HSE06 + spin-orbit coupling run on Ag2ZrTeO6 [R-3], electrons as charge carriers finished: S at carrier concentration 1e+18 cm⁻³ and T = 900 K = -617 μV K⁻¹, S at carrier concentration 1e+19 cm⁻³ and T = 900 K = -421 μV K⁻¹, S at carrier concentration 1e+20 cm⁻³ and T = 900 K = -245 μV K⁻¹, S at carrier concentration 1e+21 cm⁻³ and T = 900 K = -103 μV K⁻¹
r2SCAN + spin-orbit coupling run on CuAu-type InGaAs2, free holes (remark: The undoped crystal's own electrons and holes change the coefficient by 10 μV/K or more up to 10¹⁸ per cm³ at 600 K and up to 10¹⁹ at 900 K, and the second set's often at heavier doping and lower temperature too. Those values, of which some even have their sign reversed, hang on the gap, and on giving electrons and holes the same relaxation time. r2SCAN usually makes a gap too narrow. HSE06 gives these bands a gap of 0.59 eV) finished: S at carrier concentration 1e+18 cm⁻³ and T = 900 K = -84 μV K⁻¹, S at carrier concentration 1e+19 cm⁻³ and T = 900 K = 315 μV K⁻¹, S at carrier concentration 1e+20 cm⁻³ and T = 900 K = 241 μV K⁻¹, S at carrier concentration 1e+21 cm⁻³ and T = 900 K = 106 μV K⁻¹
r2SCAN + spin-orbit coupling run on CaMg2Ga2N4 [Cm], free holes finished: S at carrier concentration 1e+18 cm⁻³ and T = 900 K = 847 μV K⁻¹, S at carrier concentration 1e+19 cm⁻³ and T = 900 K = 649 μV K⁻¹, S at carrier concentration 1e+20 cm⁻³ and T = 900 K = 451 μV K⁻¹, S at carrier concentration 1e+21 cm⁻³ and T = 900 K = 254 μV K⁻¹
r2SCAN + spin-orbit coupling run on monoclinic perovskite BiScO3, free holes finished: S at carrier concentration 1e+18 cm⁻³ and T = 900 K = 845 μV K⁻¹, S at carrier concentration 1e+19 cm⁻³ and T = 900 K = 646 μV K⁻¹, S at carrier concentration 1e+20 cm⁻³ and T = 900 K = 448 μV K⁻¹, S at carrier concentration 1e+21 cm⁻³ and T = 900 K = 252 μV K⁻¹